Calculated properties

gaseous YCl3(NH3)⁺, doublet, cation of: amminetrichloroyttrium by ωB97X-D3(BJ) => largest ∠Cl–Y–N 112 deg